[r2SCAN+rVV10] RbCaSbBr6 (space group P-31m) (remark: doubtful: it includes the strain energy of another functional's geometry): energy relative to the ordered P312 structure = 68.09 meV atom⁻¹
[vdW-DF] CaTiSeO6 (space group P-31c) (remark: doubtful: it includes the strain energy of another functional's geometry): energy relative to the ordered P312 structure = -3.593 meV atom⁻¹
[HSE06 hybrid DFT] SrSbAsO6 (space group P-31c) (remark: doubtful: it includes the strain energy of another functional's geometry): energy relative to the ordered P312 structure = -1.583 meV atom⁻¹
[GGA-PBEsol] NaLiCuF6 (space group P-31m) (remark: doubtful): energy relative to the ordered P312 structure = 209.3 meV atom⁻¹
[PBEsol+SOC] SrRuTeO6 (space group P-31c) (remark: doubtful: it includes the strain energy of another functional's geometry): energy relative to the ordered P312 structure = -0.005 meV atom⁻¹
[GGA-PBEsol] KMoOsO6 (space group P-31c) (remark: doubtful): energy relative to the ordered P312 structure = -0.085 meV atom⁻¹
[MS2] TlMgSbBr6 (space group P-31c) (remark: doubtful: it includes the strain energy of another functional's geometry): energy relative to the ordered P312 structure = -0.024 meV atom⁻¹
[r2SCAN meta-GGA] BaOsGeO6 (space group P-31c): energy relative to the ordered P312 structure = -0.486 meV atom⁻¹
[r2SCAN-L] RbMoTeO6 (space group P-31c) (remark: doubtful: it includes the strain energy of another functional's geometry): energy relative to the ordered P312 structure = -0.019 meV atom⁻¹
[r2SCAN meta-GGA] RbLiPtF6 (space group P-31c): energy relative to the ordered P312 structure = 0.033 meV atom⁻¹
[PET-MAD-S 1.6 (machine-learned potential)] PtZrSnSe6 (space group P-31m) (remark: doubtful: it includes the strain energy of another functional's geometry): energy relative to the ordered P312 structure = -53.39 meV atom⁻¹
[SOGGA] CsMnFeCl6 (space group P-31m) (remark: doubtful: it includes the strain energy of another functional's geometry): energy relative to the ordered P312 structure = -13.67 meV atom⁻¹
[PBEsol+SOC] AcMnTeO6 (space group P-31m) (remark: not the ground state; doubtful: it includes the strain energy of another functional's geometry): energy relative to the ordered P312 structure = 104.0 meV atom⁻¹
[r2SCAN-L] RuCoPbO6 (space group P-31c) (remark: doubtful: it includes the strain energy of another functional's geometry): energy relative to the ordered P312 structure = -0.513 meV atom⁻¹
[PBEsol+D3(BJ)] CdGeTeO6 (space group P-31m) (remark: doubtful: it includes the strain energy of another functional's geometry): energy relative to the ordered P312 structure = 204.7 meV atom⁻¹